Computed values

formula  symmetry  functional  result
Sr2Mg2Ag3AuZn2  C2  PET-MAD-S 1.6 (machine-learned potential)  isotropic shear modulus μ (Hill approximation) 16.45 GPa; modulus of elasticity (Hill average) 44.31 GPa; highest Γ-point phonon frequency of the simulation cell 218.4 cm-1; mixing energy relative to SrMgAg2Zn and SrMgAu2Zn in the Imm2 structure -14.33 meV atom⁻¹; Poisson's ratio νH in the Hill approximation 0.347; polycrystalline longitudinal sound velocity 3.312 km s⁻¹
rhombohedral Pd3SSeTl2  R3m  PET-OMAD-S (machine-learned potential)  isotropic shear modulus μ (Hill approximation) 20.86 GPa; modulus of elasticity (Hill average) 56.40 GPa; highest Γ-point phonon frequency of the simulation cell 334.9 cm-1; mixing energy relative to Pd3Tl2Se2 and Pd3Tl2S2 in the R-3m structure 1.581 meV atom⁻¹; Poisson's ratio νH in the Hill approximation 0.352; polycrystalline longitudinal sound velocity 3.012 km s⁻¹
monoclinic AsBi3Sb2Y6  C2  SevenNet-l3i5 (machine-learned potential)  isotropic shear modulus μ (Hill approximation) 25.61 GPa; modulus of elasticity (Hill average) 66.76 GPa; highest Γ-point phonon frequency of the simulation cell 155.8 cm-1; mixing energy relative to Y6AsSb5 and Y6AsBi5 in the C2/m structure 0.714 meV atom⁻¹; Poisson's ratio νH in the Hill approximation 0.303; polycrystalline longitudinal sound velocity 3.652 km s⁻¹
monoclinic As4Ca3Pd2  C2/m  MACE-MPA-0 (machine-learned potential)  isotropic shear modulus μ (Hill approximation) 24.53 GPa; modulus of elasticity (Hill average) 64.55 GPa; Poisson's ratio νH in the Hill approximation 0.316; polycrystalline longitudinal sound velocity 4.150 km s⁻¹; polycrystalline shear wave velocity 2.154 km s⁻¹; ΘD (elastic) 255.8 K
trigonal Co3Ir2Rh  P3m1  MACE-MPA-0 (machine-learned potential)  isotropic shear modulus μ (Hill approximation) 128.2 GPa; modulus of elasticity (Hill average) 331.7 GPa; single-crystal elastic constant C11 521.2 GPa; single-crystal elastic constant C12 197.1 GPa; single-crystal elastic constant C13 142.7 GPa; single-crystal elastic constant C33 421.5 GPa
orthorhombic CoCuInSb  Pmn21  PET-OMat-S (machine-learned potential)  isotropic shear modulus μ (Hill approximation) 38.12 GPa; modulus of elasticity (Hill average) 101.1 GPa; highest Γ-point phonon frequency of the simulation cell 215.3 cm-1; Poisson's ratio νH in the Hill approximation 0.326; polycrystalline longitudinal sound velocity 4.122 km s⁻¹; polycrystalline shear wave velocity 2.093 km s⁻¹
tetragonal Nb2Si2Ti  P4/mbm  PET-MAD-S 1.6 (machine-learned potential)  isotropic shear modulus μ (Hill approximation) 111.6 GPa; modulus of elasticity (Hill average) 271.5 GPa; single-crystal elastic constant C11 305.9 GPa; single-crystal elastic constant C12 86.45 GPa; single-crystal elastic constant C13 90.20 GPa; single-crystal elastic constant C33 288.5 GPa
trigonal Cl6KV2  P-31m  SevenNet-0 (machine-learned potential)  isotropic shear modulus μ (Hill approximation) 7.04 GPa; modulus of elasticity (Hill average) 18.51 GPa; single-crystal elastic constant C11 33.04 GPa; single-crystal elastic constant C12 14.23 GPa; single-crystal elastic constant C13 11.18 GPa; single-crystal elastic constant C33 18.46 GPa
monoclinic Ir8RhTi3  P2/m  PET-OMat-S (machine-learned potential)  isotropic shear modulus μ (Hill approximation) 164.5 GPa; modulus of elasticity (Hill average) 412.5 GPa; highest Γ-point phonon frequency of the simulation cell 244.9 cm-1; Poisson's ratio νH in the Hill approximation 0.254; polycrystalline longitudinal sound velocity 5.416 km s⁻¹; polycrystalline shear wave velocity 3.110 km s⁻¹
tetragonal Ni2PdTi2  P4/mbm  EAM (force field)  isotropic shear modulus μ (Hill approximation) 33.85 GPa; modulus of elasticity (Hill average) 93.04 GPa; single-crystal elastic constant C11 153.5 GPa; single-crystal elastic constant C12 99.80 GPa; single-crystal elastic constant C13 118.0 GPa; single-crystal elastic constant C33 132.8 GPa
orthorhombic Au2CuNiSn2  Immm  SevenNet-l3i5 (machine-learned potential)  isotropic shear modulus μ (Hill approximation) 20.09 GPa; modulus of elasticity (Hill average) 56.27 GPa; Poisson's ratio νH in the Hill approximation 0.400; polycrystalline longitudinal sound velocity 3.268 km s⁻¹; polycrystalline shear wave velocity 1.333 km s⁻¹; ΘD (elastic) 170.0 K
orthorhombic Co7NiTi  Imm2  EAM (force field)  isotropic shear modulus μ (Hill approximation) 58.93 GPa; modulus of elasticity (Hill average) 158.0 GPa; highest Γ-point phonon frequency of the simulation cell 312.2 cm-1; mixing energy relative to TiNi8 and TiCo8 in the I4/mmm structure 0.706 meV atom⁻¹; Poisson's ratio νH in the Hill approximation 0.340; polycrystalline longitudinal sound velocity 5.469 km s⁻¹